Within r2SCAN+rVV10, SiH3(NMe2) adsorbed on bare anatase TiO2(001) (coverage 0.78 per nm², intact) (remark: not checked against measurements; the real surface's reconstruction is left out; the surface is metastable, as it has a lower form) is found to have an adsorption energy (negative if bound) of -2.34 eV.
Ru(Me-amd)2(CO)2 adsorbed on Al-terminated RuAl(100) precovered with 1.9 Me-amd per nm² (1.61 nm² cell, Me-amd: N,N'-dimethylacetamidinate) was studied in optB88-vdW//rev-vdW-DF2 (remark: the same calculation in rev-vdW-DF2 missed its lab check on clean surfaces), where its adsorption energy (negative if bound) equals -2.37 eV and its change in adsorption energy from the clean surface (positive if weaker) equals 0.06 eV.
Within RPBE//rev-vdW-DF2, CH₃ on CH-precovered (4.8 nm⁻²) Si-terminated tetragonal WSi₂(112) (1.24 nm² of surface per periodic cell) (remark: the same calculation in rev-vdW-DF2 missed its lab check on clean surfaces; the surface itself rearranges) is found to have an adsorption energy (negative if bound) of -2.56 eV and a change in adsorption energy from the clean surface (positive if weaker) of -0.02 eV.
Within r2SCAN+rVV10//rev-vdW-DF2, N₂H₄ adsorbed on the Ir(111) surface precovered with 2.9 × 10^14 CH₂CHCH₂/cm² (1.03 nm² of surface per periodic cell) (remark: the same calculation in rev-vdW-DF2 missed its lab check on clean surfaces) is found to have an adsorption energy (negative if bound) of -1.33 eV and a change in adsorption energy from the clean surface (positive if weaker) of 0.67 eV.